Calculations on Cd6S5Se in Cm, No. 8 with PET-OMat-S (machine-learned potential) yield a formation energy of -0.6 eV per atom.